With r2SCAN+U, we obtain for hexagonal NaBaCe2C4O12F (P6_3/mmc) an average QTAIM charge of Na of 0.90 e, an average QTAIM charge of Ba of 1.70 e, an average QTAIM charge of Ce of 2.30 e, an average QTAIM charge of C of 2.36 e, an average QTAIM charge of O of -1.32 e and an average QTAIM charge of F of -0.81 e.
With r2SCAN+U, we obtain for ZnNi9O10 (P-1) a largest sphere-integrated spin magnetic moment of 1.67 μ_B.
With r²SCAN, we obtain for ThRu2GeSi (I4mm) an intensity reflection coefficient at 450 nm of 43 %, an intensity reflection coefficient at 550 nm of 44 %, an intensity reflection coefficient at 633 nm of 45 % and an intensity reflection coefficient at 650 nm of 44 %.
Calculations on cubic tungsten iron boride (W2Fe21B6) (Fm-3m) with r²SCAN yield a formation enthalpy of -0.11 eV atom⁻¹.
Calculations on Y4Al2O (I4/mmm) with r²SCAN yield a plasma frequency of 1.64 eV, an RMS Fermi velocity of 2.88 ×10⁵ m/s, a figure of merit ρ_0λ of 58.4 ×10⁻¹⁶ Ω m², a smallest principal plasma frequency of 1.52 eV, a highest plasma frequency ω_p in any direction of 1.87 eV and a product of bulk resistivity and mean free path (ρ_0λ) along the optimal axis of 50.6 ×10⁻¹⁶ Ω m².
Calculations on trigonal lithium praseodymium phosphide (Li3PrP2) (P-3m1) with r²SCAN yield an electron band mass of 0.31 m_0.
With r²SCAN, we obtain for tetragonal lanthanum iridium silver carbide (La2IrAgC) (P4/mmm) a hyperbolic spectral bandwidth Δ(ħω) of 0.00 eV and an absorptive part ε_2 of the interband dielectric function averaged from 800 to 2500 nm of 21.
With r²SCAN, we obtain for monoclinic Ti4Se5S (C2/m) an interband ε_2 at 0.5 eV of 8.7, an interband ε_2 at 0.75 eV of 14, an interband ε_2 at 1 eV of 33, an interband ε_2 at 1.25 eV of 34, an interband ε_2 at 1.5 eV of 22 and an interband ε_2 at 2 eV of 13.